Computed values

DFT-r2SCAN run on amorphous InGaZnO4, O atom (neighbours Ga at 1.91 Å (which has 5 O), In at 2.10 Å (5 O), In at 2.17 Å (6 O); 2.4 Å from the defect) at an O vacancy holding one H (charge +1; as H on metal; the missing O was bonded to 1 In and 3 Ga; nearest metals Ga at 2.0 Å, Ga at 2.3 Å, Ga at 2.4 Å, In at 2.5 Å and Ga at 3.7 Å) (remark: not checked against measurements; a learned potential made the glass; without the cell's charged background, about 0.2 eV higher per unit of positive charge; with the core hole its sign may differ) finished: initial-state O 1s core-level shift (CLS) from the mean O binding energy in the defect-free film = -0.16 eV, initial-state contribution to the O 1s binding energy shift, referenced to the same atom with no defect present = 0.46 eV